DFT results

crystal & space group & case & functional & remark & result \\
\hline
orthorhombic PtCuS$_{2}$ & Pmna, #53 & - & LDA & - & D(E) averaged from about 0.2 eV below to about 0.2 eV above E$_{F}$ 0.311 states/eV per atom \\
CsCl-type CdO & - & - & PBEsol & - & D(E) averaged from about 0.2 eV below to about 0.2 eV above E$_{F}$ 0.318 states/eV per atom; average band velocity magnitude at E$_{F}$ 1.536 10⁵ m/s; ΔE relative to the ZB phase 307.5 meV atom⁻¹ \\
tetragonal CaGa$_{3}$Al & I4mm, #107 & fixed BaGa$_{3}$Al cell & r²SCAN+rVV10+SOC & - & D(E) averaged from about 0.2 eV below to about 0.2 eV above E$_{F}$ 0.255 states/eV per atom \\
orthorhombic Sb$_{3}$GaN$_{2}$As$_{2}$ & Amm2, #38 & fixed In$_{3}$GaN$_{2}$As$_{2}$ cell & LDA & - & D(E) averaged from about 0.2 eV below to about 0.2 eV above E$_{F}$ 0.477 states/eV per atom \\
orthorhombic La$_{2}$RhGe & Amm2, #38 & - & HSE06 & - & D(E) averaged from about 0.2 eV below to about 0.2 eV above E$_{F}$ 0.673 states/eV per atom; average band velocity magnitude at E$_{F}$ 3.468 10⁵ m/s; G$_{VRH}$ 18.61 GPa; Young's modulus (Voigt–Reuss–Hill average) 51.33 GPa; Hill-averaged Poisson ratio 0.379; polycrystalline longitudinal sound velocity 3.586 km/s \\
SnMoS3Te & P3m1 & at 4 GPa & HSE06+D3(BJ) & doubtful & D(E) averaged from about 0.2 eV below to about 0.2 eV above E$_{F}$ 0.248 states/eV per atom \\
tetragonal BaNiRhP$_{2}$ & I$\bar{4}$m2, #119 & - & AM05 & - & D(E) averaged from about 0.2 eV below to about 0.2 eV above E$_{F}$ 0.830 states/eV per atom \\
L12 TiRh$_{3}$ & - & uniaxial strain ∥ [001]: -1.5% & rMS-RPBEl & - & D(E) averaged from about 0.2 eV below to about 0.2 eV above E$_{F}$ 0.845 states/eV per atom; average band velocity magnitude at E$_{F}$ 4.206 10⁵ m/s; strain-induced change in total energy 2.607 meV atom⁻¹; stress along the uniaxial loading direction (positive for tension) -3.716 GPa \\
Cu2VTeS3 & Cm & +1.5% biaxial strain in the (001) plane & vdW-DF-cx & - & D(E) averaged from about 0.2 eV below to about 0.2 eV above E$_{F}$ 0.539 states/eV per atom; strain-induced change in total energy 2.036 meV atom⁻¹; avg. in-plane stress (+ = tension) 1.101 GPa \\
tetragonal Au$_{2}$AgZn & P4/mmm, #123 & under 12 GPa pressure & MS-B86bl & - & D(E) averaged from about 0.2 eV below to about 0.2 eV above E$_{F}$ 0.257 states/eV per atom; average band velocity magnitude at E$_{F}$ 12.17 10⁵ m/s \\
tetragonal Pt$_{2}$ZnCu$_{5}$ & I4/mmm, #139 & - & HSE06 & - & D(E) averaged from about 0.2 eV below to about 0.2 eV above E$_{F}$ 0.158 states/eV per atom \\
rhombohedral Zr$_{2}$Ta$_{3}$Ir & R$\bar{3}$m, #166 & - & HSE06 & - & D(E) averaged from about 0.2 eV below to about 0.2 eV above E$_{F}$ 0.263 states/eV per atom \\